First-principles data

compound, symmetry, system, functional, remark, ²⁵Mg HFC principal component A_ii (smallest in magnitude) [MHz], ²⁵Mg principal hyperfine coupling constant of intermediate magnitude [MHz], magnesium-25 hyperfine interaction along the principal axis of strongest coupling [MHz]
ordered Hf₀.₅Zr₀.₅O₂, "Pc, monoclinic", "tungsten–magnesium defect pair (W_{Hf}–Mg_{Hf}), polar orthorhombic phase, Hf and Zr in alternate (001) planes, charge -1, spin 1/2, about C1 symmetry, nucleus: Mg with 6 O at 2.07 to 2.26 Å, part of the defect, 3.64 Å from the atom with the most spin", HSE06 hybrid DFT, the isotropic part lacks core polarization, 0.10, 0.10, -0.19
bixbyite diindium trioxide, "Ia-3, cubic", "magnesium–germanium defect pair (Mg_{In}–Ge_{In}), charge +1, spin 1/2, on the In site with 6 O at a mean 2.18 Å and the In site with 6 O at a mean 2.19 Å, about C1 symmetry, nucleus: Mg with 6 O at 2.09 to 2.28 Å, part of the defect, 2.12 Å from the atom with the most spin", HSE06 hybrid DFT, "a lower, rearranged state exists; the isotropic part lacks core polarization", 3.29, 3.95, 4.05
magnesium monoxide, -, "hydrogen–nitrogen defect pair (Hᵢ–N_{O}), charge -1, spin 1/2, about Cs symmetry, nucleus: Mg with 1 H at 1.87 Å and 6 O at 2.07 to 2.19 Å, 1.87 Å from the atom with the most spin", HSE06 hybrid DFT, this charge is never the stable one; the isotropic part lacks core polarization, 0.68, 2.84, 2.84
4H-SiC, P63mc, "Mg on Si's site next to N on C's site, 4H polytype, charge +1, spin 1, on the hexagonal site of C and the quasi-cubic site of Si, about Cs symmetry, nucleus: Mg with 1 N at 2.04 Å and 3 C at 2.13 to 2.14 Å, part of the defect, 2.13 Å from the atom with the most spin", HSE06 hybrid DFT, the isotropic part lacks core polarization, 9.42, 9.93, 15.1